Simulation summary

| crystal | space group | system | theory | remark | theoretical energy band gap [eV] | measured |
|---|---|---|---|---|---|---|
| SrPb2S3 | P-3m1, trigonal | - | PBE0-1/3 | - | 2.67 | - |
| Hf2ZrLiN | P4/mmm, tetragonal | - | LDA | - | 0.00 | - |
| HfTiN2O | I4mm, tetragonal | - | GLLB-SC | - | 2.41 | - |
| SrRh2P2 | P3221, trigonal | - | PBEsol | doubtful: the gap is so narrow that the bands may be crossed or inverted | 0.14 | - |
| TiTaC | I41md, tetragonal | - | HSE06 | - | 0.00 | - |
| dibarium pyrophosphate | C2/m, monoclinic | - | HSE06 | - | 6.47 | - |
| beta′-molybdic anhydride | - | +4.5% shear deformation between [010] and [001] | PBE0+SOC | - | 3.61 | unstrained MoO3 (Pnma): band gap 2.9 eV |
| GaBr2I | C2/m, monoclinic | - | HSE06 | - | 2.41 | - |
| ordered Sn0.125Ge0.75Si0.125 | P3m1, trigonal | - | optB88-vdW | - | 0.00 | - |
| antiperovskite Sc3AlC | Pm-3m, cubic | - | HISS | - | 0.00 | - |
| ordered HgS0.4Se0.4Te0.2 | I-4m2, tetragonal | - | HSE06 | - | 0.00 | - |
| H4PbNCl3 | R3, rhombohedral | at 12 GPa | HSE06 | - | 4.19 | - |
| chalcopyrite CGSe | I-42d, tetragonal | - | mBJ | - | 1.02 | band gap 1.68 eV (chalcopyrite, 300 K) |
| AlCuN | P4/nmm, tetragonal | at 12 GPa | PBEsol | - | 0.00 | - |
| Zr3PdZn2 | P4mm, tetragonal | - | r2SCAN | - | 0.00 | - |
| MnFe2Co3 | P4/mmm | -2.4% biaxial strain in the (110) plane | LDA | - | 0.00 | - |
| dicopper tin trisulfide | Imm2, orthorhombic | -2% isotropic strain within the (001) plane | PBEsol | - | 0.00 | - |
| Mg2Sc2Pt3 | R-3m | - | rSCAN | - | 0.00 | - |
| LaPtIn3 | I4mm, tetragonal | -2% isotropic strain within the (001) plane | HISS | - | 0.00 | - |
| Cu2HgSiSTeSe2 | Cm, monoclinic | - | HSE06 | - | 1.03 | - |
| CdAgCl3 | P-31m | - | r2SCAN | - | 2.81 | - |
| In2AlP2As | I-4m2 | +0.8% biaxial strain in the (001) plane | MN15-L | - | 1.61 | - |
| IrC2 | Immm, orthorhombic | in the unit cell of IrB2 | HSE06 | - | 0.00 | - |
| half-Heusler HfPtGe | F-43m, cubic | at 15 GPa | PBEsol | - | 1.31 | - |
| Ti3TaNb2Mo3Al3 | Cmm2, orthorhombic | - | r2SCAN | - | 0.00 | - |
| caesium hydride | R3m, rhombohedral | - | HSE06 | - | 3.36 | CsH (Fm-3m): band gap 4.4 eV (at zero pressure) |
| Ag2CdGeTe4 | I-42m | on the lattice of Ag2CdSiTe4 | PBEsol | - | 0.00 | - |
| PbCd2Se3 | Imm2, orthorhombic | in the unit cell of PbCd2S3 | DD-RSH-CAM | - | 2.05 | - |
| Ca3AlO | Pm-3m, cubic | -0.5% uniaxial strain parallel to [110] | HSE06 | - | 0.00 | - |
| Ir4SO3Cl4 | P3m1 | - | DD-PBE0 | - | 1.95 | - |
| aluminium orthophosphate | P21, monoclinic | +2.4% (001) biaxial strain, out-of-plane dimension fixed | LDA | - | 5.60 | unstrained AlPO4 (phase not stated): optical gap 8.1 eV |
| Pd4Se | P-421c, tetragonal | +3.6% uniaxial strain parallel to [001] | HSE06 | - | 0.00 | unstrained Pd4Se (P-421c): band gap 0 eV (a metal, no gap) |